First-principles data

HSE06 on r²SCAN geometries run on a-In–Ga–Zn–O with cation ratio In:Ga:Zn = 1:1:4, O atom (bonded to 4 Zn; 2.82 Å from the defect) at an O vacancy (charge 0; the missing O was bonded to 1 In, 1 Ga and 2 Zn; nearest metals Ga at 1.6 Å, Zn at 1.7 Å, In at 2.1 Å, Zn at 2.6 Å and Ga at 3.3 Å) (remark: such values missed their lab check; a learned potential made the glass) finished: quadrupole coupling C_Q of ¹⁷O = 2.85 MHz
r2SCAN run on wurtzite GaN in No. 186, F–Li complex (F_N–Li_Ga), charge state 0 finished: Bader charge of N (mean over 3 atoms 2.5 Å from the defect's centre) = -1.66 e, Bader charge of Ga (one atom 2.6 Å from the defect's centre) = 1.63 e, Bader charge of Ga (mean over 2 atoms 2.7 Å from the defect's centre) = 1.63 e, Bader charge of Ga (mean over 2 atoms 3.8 Å from the defect's centre) = 1.61 e, Bader charge of N (mean over 2 atoms 3.8 Å from the defect's centre) = -1.61 e, Bader charge of Ga (mean over 2 atoms 4.0 Å from the defect's centre) = 1.61 e
DD-PBE0 on HSE06 geometries run on HfSiO4 in No. 141, P–Ti complex (P_Si–Ti_Hf), charge -2, spin 1/2, about C1 symmetry, nucleus: O with 1 Si at 1.62 Å, 1 Ti at 2.05 Å and 1 Hf at 2.21 Å, 2.05 Å from the atom with the most spin (remark: the sign means little, as η is near 1) finished: quadrupole coupling eQVzz/h of ¹⁷O = 2.56 MHz
HSE06 ΔSCF on r²SCAN geometries run on monoclinic ZrO2 in P21/c, Ga on Zr's site next to Sr on Zr's site, charge -3, atom: O with 1 Ga at 1.87 Å, 1 Zr at 2.02 Å and 1 Sr at 2.36 Å, 1.9 Å from the defect (remark: such values missed their lab check) finished: core-level O 1s binding-energy shift (relative to the same site in the perfect crystal) = -1.21 eV, core-level O 1s binding-energy shift (relative to the mean over O's sites in the perfect crystal) = -1.46 eV
HSE06 run on N on O's site near the interface of SiO2 on Si(001), 0.3 Å from interface 2 into the Si, bonded to 2 Si atoms (remark: one site in one model; this method missed its lab check) finished: transition level above valence band of Si (0/-1) = 0.34 eV, transition level below conduction band of Si (0/-1) = 0.79 eV, transition level above valence band of amorphous SiO2 (0/-1) = 4.20 eV, transition level below conduction band of amorphous SiO2 (0/-1) = 3.27 eV
HSE06 ΔSCF run on HfO2 on (001) silicon, Si atom (bonded to 1 O at 1.60 Å, 1 F at 1.67 Å and 2 Si at 2.33 to 2.36 Å; bonded to the added F; 0.5 Å into the Si from the interface) at an O vacancy with added F (charge +1; 0.5 Å into the amorphous HfO2 from the interface) in a stack (remark: atoms' shifts narrowly missed their lab check; one small model of the interface; the frozen core made Si's shifts 12% too large in test molecules) finished: core-level Si 2p binding-energy shift (relative to the mean line inside the Si without the defect) = 2.13 eV
r²SCAN+rVV10 run on hydroxylated hexagonal La2O3(0001) with a surface OH concentration of 10.0 × 10¹⁴ cm⁻², reaction O-La(iPrCp)2* + H2O → O-La(iPrCp)(OH)* + iPrCpH (co-reactant's ligand exchange; following O-H* + La(iPrCp)3 → O-La(iPrCp)2* + iPrCpH; the grafted La is bonded to one O and two OH of the surface), 1.20 nm² surface cell finished: length of the new La-O bond in the product = 2.47 Å
HSE06 run on baddeleyite-type HfO2, W–Y complex (W_Hf–Y_Hf), minimum-energy configuration at every charge state (remark: not checked against measurements) finished: relaxation volume (charge 0) = 2.0 Å³
RPBE run on Mg diffusion along the (10-12)[1-210] symmetric tilt grain boundary in hcp Ru (remark: the same calculation in r2SCAN missed its lab check) finished: activation energy including any defect formation (along [1-210]) = 3.52 eV, activation energy including any defect formation (along [10-1-1]) = 3.96 eV
r²SCAN+rVV10 run on B1 MgO in which 2 Mg atoms are replaced by Al and 2 O atoms by N, in 16 formula units, lowest arrangement found, stress-free, space group Fmmm (remark: not checked against measurements) finished: share of N in the conduction band edge = 0.07
B3LYP-D4/C-PCM run on H3PO4-promoted hydrolytic cleavage of the Si–O bond of SiF3-OSi(NH2)3 (a cluster representing silicon oxynitride) in water, associative attack at 1 molar etchant, with 3 more water molecules included explicitly (remark: this method missed its lab check; another of the molecules may react from a side branch more easily) finished: Gibbs energy rise at 25 °C (between the two points that set ωB97M-V's barrier) = 47.7 kJ/mol
RPBE//r²SCAN+rVV10 run on GaP(110) at zero adsorbate coverage, etch step *GaF + HF(g) → *GaF-F + H (on 1 P) (HF splitting its H-F bond; once the site has reacted with 1 HF), 1.25 nm² surface cell (remark: not checked against measurements; other bonds change too; the product isn't quite the equation's) finished: reverse barrier = 1.39 eV